Crystal, Symmetry, System, Functional, Remark, z − z_bulk (z along the outward surface normal) [Å], in-plane displacement from the bulk position [Å], Bader charge [e], Shortest oxygen-titanium distance [Å]
BaTiO3, P4mm, "(100) surface, tetragonal perovskite structure, 15.9 Å slab, relaxed in the 1×1 cell, cut between atomic planes 1.99 Å apart, with Ti and O outermost on one side and Ba and O on the other, on the side cut with Ti and O outermost, for the O atom 0.05 Å below the outermost atom", DFT (r2SCAN), "in r2SCAN the structure is unstable, or nearly so, even before it's strained; may depend on the slab's thickness", -0.01, 0.08, -1.18, 1.776